DFT results

formula & symmetry & system & method & remark & result \\
\hline
CdInGaSe$_4$ & I$\bar{4}$ & $\mathrm{Sn_{Ga}}$, 1 in 5 & r2SCAN meta-GGA & doubtful: the moment doesn't fit the electron count, so bands are partly filled on this k-mesh & total magnetic moment per cell 0.750 μ_B; max. atomic spin moment m$_s$ 0.110 μ_B \\
zincblende InSb (110) & F$\bar{4}$3m & 13.9 Å film & PET-MAD-S 1.6 (machine-learned potential) & - & specific surface energy 0.47 J m-2 \\
Bi$_3$SbTe$_6$ & - & $\mathrm{Br_{Te}}$ (site 4 of 6) in a sheet, 1 in 12 & optB86b-vdW & - & work function φ 4.42 eV \\
GeSiN$_2$O (100) & P2$_1$ & 9.6 Å film & PBE+D3(BJ) & - & EA 3.85 eV \\
1T-TiSe$_2$ & - & 2D sheet, 4 layers & DFT-LDA & - & density of states within about 0.2 eV of the Fermi energy 0.308 states/eV per atom \\
MgZn3O4 & R-3m & (11-20) surface, 6.1 Å film & DFT (PBE) & - & mean nearest-neighbor separation 2.007 Å; film thickness measured between the outermost atomic centers 4.504 Å; shortest interatomic contact 1.996 Å \\
SnSSe & P3m1 & 2D sheet, 3 layers & r2SCAN+D3(BJ) & doubtful & valence band maximum below the vacuum level 6.23 eV \\
Nb$_4$Ta$_2$C$_3$ (110) & C2/m & 9.2 Å film & PET-OMat-S (machine-learned potential) & - & specific surface energy 2.99 J m-2 \\